The (10$\bar{1}$0) facet of Al$_{2}$In (#164) (10.6 Å thick) was studied in PBE, where its ⟨d$_{NN}$⟩ equals 2.854 Å, its slab thickness between the outermost nuclei equals 9.464 Å and its smallest interatomic separation equals 2.726 Å.
Within PBEsol, the (100) facet of HfO$_{4}$V (#4) (14.4 Å thick) is found to have a ⟨d$_{NN}$⟩ of 1.924 Å, a slab thickness between the outermost nuclei of 14.07 Å and a smallest interatomic separation of 1.721 Å.